Within r2SCAN on HSE06 geometries, rhodium incorporated on the aluminum sublattice (RhAl) in alpha-Al₂O₃ (charge +2, spin 1, about C1 symmetry, nucleus: O with 3 Al at 1.88 to 2.03 Å and 1 Rh at 1.94 Å, 1.94 Å from the atom with the most spin) (remark: the sign means little, as η is near 1) is found to have a ¹⁷O quadrupolar coupling constant CQ of -5.12 MHz.
Titanium incorporated on the zirconium sublattice neighboring an oxygen vacancy (TiZr–VO) in monoclinic ZrO₂ (charge +1, spin 1/2, on the O site with 3 Zr at a mean 2.09 Å, about C1 symmetry, nucleus: O with 1 Ti at 1.95 Å and 2 Zr at 2.11 to 2.17 Å, 1.95 Å from the atom with the most spin) was studied in r2SCAN on HSE06 geometries (remark: the sign means little, as η is near 1), where its ¹⁷O quadrupolar coupling constant CQ equals -1.27 MHz.
Magnesium incorporated on the hafnium sublattice neighboring tantalum incorporated on the hafnium sublattice (MgHf–TaHf) in HfZrO₄ (Pc) (polar orthorhombic phase, Hf and Zr in alternate (001) planes, charge -2, spin 1/2, about C1 symmetry, nucleus: O with 2 Zr at 2.11 to 2.18 Å, 1 Mg at 2.14 Å and 1 Ta at 2.19 Å, 2.19 Å from the atom with the most spin) was studied in r2SCAN on HSE06 geometries, where its ¹⁷O quadrupolar coupling constant CQ equals 0.99 MHz and its net unpaired spin inside the atomic Voronoi polyhedron equals 0.038 electrons.
Scandium incorporated on the hafnium sublattice neighboring tantalum incorporated on the hafnium sublattice (ScHf–TaHf) in monoclinic HfO₂ (P2₁/c) (charge -1, spin 1/2, about C1 symmetry, nucleus: O with 3 Hf at 2.13 to 2.25 Å and 1 Ta at 2.18 Å, 2.18 Å from the atom with the most spin) was studied in PBEsol on HSE06 geometries (remark: the sign means little, as η is near 1), where its ¹⁷O quadrupolar coupling constant CQ equals 0.95 MHz.